Simulation summary

compound; space group; system; lab value; method; result
Pt2Te2SeS; Pm; -; -; DFT (PBE); density of states within about 0.2 eV of the Fermi level 0.289 states/eV per atom
Ti3PtS8; R-3m; -; -; PET-MAD-S 1.6 (machine-learned potential); lowest optical phonon at the zone centre (negative if imaginary) -55.81 cm⁻¹
WVSi2; Pmc21; -; -; DFT (PBEsol); "density of states within about 0.2 eV of the Fermi level 0.625 states/eV per atom; spin polarisation near the Fermi level -12.35 %; largest spin moment on one atom 0.584 μB"
ZrC; Fm-3m; same cell size and shape as TaC; -; r2SCAN meta-GGA; theoretical band gap 0.00 eV
YHF; F-43m; pressurized to 4 GPa; -; optB86b-vdW; "density of states within about 0.2 eV of the Fermi level 0.396 states/eV per atom; mean Fermi velocity 4.504 10⁵ m/s"
zinc blende GaAs; -; shear strain of +1.5% between the [110] and [001] directions; unstrained GaAs (cubic, F-43m): band gap = 1.4 eV (298 K); HSE06@PBE; theoretical smallest direct gap 1.198 eV
PbTiO3; I4/mcm; pressurized to 16 GPa; -; PBE0; theoretical smallest direct gap 3.450 eV
LaLuO3; P3m1; -; LaLuO3 (perovskite, Pnma): optical gap = 5.6 eV; PBE0; theoretical band gap 6.47 eV